NbPd6In (P4/mmm) was studied in r2SCAN, where its mean atoms-in-molecules (AIM) charge on Nb equals 1.55 e, its mean atoms-in-molecules (AIM) charge on Pd equals -0.39 e and its mean atoms-in-molecules (AIM) charge on In equals 0.79 e. triclinic C13H18BrNO2 (#2) was studied in r²SCAN+rVV10, where its mean atoms-in-molecules (AIM) charge on C equals 0.13 e, its mean atoms-in-molecules (AIM) charge on H equals 0.12 e, its mean atoms-in-molecules (AIM) charge on O equals -1.28 e, its mean atoms-in-molecules (AIM) charge on N equals -1.20 e and its mean atoms-in-molecules (AIM) charge on Br equals -0.09 e. Within r2SCAN, ZrTa5Mo6 (Immm) is found to have a DOS at the Fermi level of 0.80 per eV per atom. Within r²SCAN+rVV10, SrZn2Bi2 (P-3m1) (remark: elastically unstable) is found to have a crystallographic density Dx of 7.37 g/cc. Within r2SCAN, orthorhombic intermetallic LaGa2Al (#63) is found to have a volume per atom of 21.9 Å³ per atom. Within r2SCAN, trigonal cesium potassium cadmium fluoride (Cs3KCd2F9) (#164) is found to have an electron occupation of the 2p subshell per fluorine atom of 5.7 and an EF-referenced center of mass of the occupied F 2p partial DOS of -1.56 eV. Within r2SCAN, Rh2FeIn (P4/mmm) is found to have a Vzz at the Rh nucleus of -1.28 ×10²¹ V/m², a (Vxx − Vyy)/Vzz at the Rh site of 0.90, a Vzz at the Fe nucleus of 1.86 ×10²¹ V/m², a (Vxx − Vyy)/Vzz at the Fe site of 0.00, a Vzz at the In nucleus of 2.32 ×10²¹ V/m² and a (Vxx − Vyy)/Vzz at the In site of 0.00. orthorhombic thorium silver carbide (Th3AgC) (#63) was studied in r2SCAN, where its Drude plasma energy ħΩ_p equals 3.34 eV, its root-mean-square Fermi velocity equals 3.75 ×10⁵ m/s, its resistivity–mean free path product (ρλ) equals 17.5 ×10⁻¹⁶ Ω m², its minimum plasma frequency equals 2.94 eV, its ħω_p (max) equals 3.90 eV and its ρλ product along the best axis equals 12.3 ×10⁻¹⁶ Ω m².